Simulation summary

DFT-PBEsol predicts that Na3HoCl6(001) in P21/c, No. 14 (5.0-Å-thick slab) has a surface formation energy of 0.20 J m-2.